First-principles data

At the r2SCAN meta-GGA level, SrBi2O6 (space group P-31m) (at 3 GPa) shows a frequency of the lowest Γ-point optical mode (negative values denote imaginary frequencies) of 80.74 cm-1, an average high-frequency dielectric constant of 4.075, an orientationally averaged refractive index in the long-wavelength limit of 2.019 and an optical anisotropy Δn (n_e − n_o) of -0.301.